zinc-blende HgSe in F-43m, temperature: 300, doping: 20
functional: r²SCAN
electron conductivity effective mass m*c (n = 10²⁰ cm⁻³, T = 300 K): 0.23 m0
complexity factor Nv*K* at an electron doping level of 10²⁰ cm⁻³ and T = 300 K: 0.6
conductivity effective mass at a hole concentration of 10²⁰ cm⁻³ and 300 K: 0.69 m0
complexity factor Nv*K* at a hole doping level of 10²⁰ cm⁻³ and T = 300 K: 1.6
maximum p-type power factor along the best axis at 300 K (τ = 10 fs): 5.8 μW/(cm K²)